First-principles data

Formula  Space group  System  Method  Remark  Result
zinc-blende Si0.5Ge0.5  -  neutral V_Ge, in the silicon-rich limit, using a cell of 32 atoms  SevenNet-l3i5 (machine-learned potential)  -  formation energy E_f 2.25 eV
Cs4HfZrBr12  R-3m  -  r²SCAN  doubtful: it includes the strain energy of another functional's geometry  E_form -2.05 eV/atom
alpha-strontium disilicide  -  Sb_Si, sublattice concentration 1/16  PBE+D3(BJ)  doubtful: it includes the strain energy of another functional's geometry  substitution energy E_sub 0.51 eV
monoclinic molybdenum ditelluride  -  free-standing 2D crystal, 3-layer  PBE+D3(BJ)  -  cleavage energy 0.62 J/m2
(101)-oriented Na2Au surface  I4/mcm  11.2 Å thick film  GGA-PBE  -  work function 2.81 eV
Rb2MoAgCl6  Fm-3m  neutral Mo_Cl, 30 atoms per supercell, pure elements as reference  vdW-DF-C09  doubtful: it includes the strain energy of another functional's geometry  formation energy E_f 7.13 eV
(010)-oriented Al2GeSiO7 surface  Cm  7.8 Å thick film  LDA  -  IP 7.64 eV
δ-titanium dihydride  -  neutral V_Ti, simulation box of 48 atoms  r²SCAN  -  mean density of states in a window of roughly ±0.4 eV centred on EF 0.382 states/eV per atom
(11-20)-oriented lanthanum yttrium oxide surface  P3m1  5.7 Å thick film  GGA-PBE  -  calculated Eg^dir 2.599 eV
CoRu  R-3m  (11-20) surface, 5.2 Å film  GGA-PBEsol  -  calculated energy gap 0.00 eV
(10-10)-oriented RhCo surface  R-3m  6.1 Å thick film  vdW-DF-C09  -  net magnetic moment μ 1.20 μB/atom
Nb3B2  P4/mbm  C_B, sublattice concentration 1/12  r²SCAN  -  mean density of states in a window of roughly ±0.4 eV centred on EF 0.281 states/eV per atom